the intermediate in the aqueous cleavage of the Ge-Ge bond of Ge(OH)F2-GeH3 (a cluster model of germanium) by HF (3 further explicit waters, etchant at 1 mol/L, associative path; at this point: adduct) was studied in B3LYP-D4/C-PCM, where its d(Ge–Ge) for the bond to the leaving group equals 2.437 Å.